La2InO2 in I4/mmm, +1.6% biaxial strain in the (001) plane, other dimensions held / DFT-LDA (remark: doubtful: the average over energy may be far from the value at the Fermi level itself, and can even change the other way) / density of states within about 0.2 eV of the Fermi level: 0.898 states/eV per atom
CoCu2Al4 in R-3m / r2SCAN meta-GGA / density of states within about 0.2 eV of the Fermi level: 0.407 states/eV per atom / spin polarisation near the Fermi level: -25.99 % / largest spin moment on one atom: 1.096 μB
MoWAl₂Co₄ in Amm2 / GGA-PBEsol / density of states within about 0.2 eV of the Fermi level: 0.797 states/eV per atom / spin polarisation near the Fermi level: -0.62 % / largest spin moment on one atom: 0.307 μB
Ta₂Co₇ in C2/m, constrained to the Hf₂Co₇ lattice / GGA-PBEsol / density of states within about 0.2 eV of the Fermi level: 1.459 states/eV per atom / spin polarisation near the Fermi level: -54.80 % / largest spin moment on one atom: 1.112 μB
ordered Mo₀.₅W₀.₅Pt₂ in C2/m, (100) in-plane biaxial strain of +1.6%, no out-of-plane cell relaxation / GGA-PBEsol / density of states within about 0.2 eV of the Fermi level: 0.590 states/eV per atom / energy relative to the unstrained cell: 17.07 meV/atom / mean in-plane stress, positive in tension: 10.98 GPa
RuIrNi₂Al₄ in Pmm2, under biaxial strain of +0.75% in the (001) plane / TPSS (remark: doubtful: the k-mesh, or the interpolation on it, may be too coarse) / density of states within about 0.2 eV of the Fermi level: 0.432 states/eV per atom
PaAsSe in P4/nmm / r2SCAN meta-GGA / density of states within about 0.2 eV of the Fermi level: 0.920 states/eV per atom / largest spin moment on one atom: 1.174 μB
gamma-Cu3Sn in Fm-3m, at 4 GPa / r2SCAN meta-GGA / density of states within about 0.2 eV of the Fermi level: 0.197 states/eV per atom / mean Fermi velocity: 13.11 10⁵ m/s
HgSnS₂ in Amm2 / HSE06 hybrid DFT / density of states within about 0.2 eV of the Fermi level: 0.261 states/eV per atom / mean Fermi velocity: 9.556 10⁵ m/s
Hf₃Mn₄Al in R3̄m / PBEsol+SOC / density of states within about 0.2 eV of the Fermi level: 0.987 states/eV per atom / largest spin moment on one atom: 1.994 μB / largest orbital moment on one atom, in size: 0.016 μB
1T-TaS₂, uniaxial strain ∥ [112̄0]: +2%, transverse dimensions constant / OFR2 / density of states within about 0.2 eV of the Fermi level: 0.556 states/eV per atom / mean Fermi velocity: 4.912 10⁵ m/s
La4CoBiSb in Amm2, +3% uniaxial strain along [100], other dimensions held / GGA-PBEsol / density of states within about 0.2 eV of the Fermi level: 0.761 states/eV per atom / energy relative to the unstrained cell: 8.717 meV/atom / uniaxial stress, positive in tension: 3.063 GPa
Cu4Si in I4/m, -0.5% uniaxial strain along [110] / HSE06 hybrid DFT / density of states within about 0.2 eV of the Fermi level: 0.179 states/eV per atom
Nb₂WS₄Te₂ in P3m1 / rev-vdW-DF2 / density of states within about 0.2 eV of the Fermi level: 0.829 states/eV per atom
Ta₃SiC in Cmcm / r²SCAN-L / density of states within about 0.2 eV of the Fermi level: 0.417 states/eV per atom
TaIr₃ in I4/mmm / GGA-PBEsol / density of states within about 0.2 eV of the Fermi level: 0.547 states/eV per atom / shear modulus (Hill average): 213.1 GPa / Young's modulus (Hill average): 531.8 GPa / elastic constant C11: 555.9 GPa / elastic constant C12: 256.8 GPa / elastic constant C13: 240.8 GPa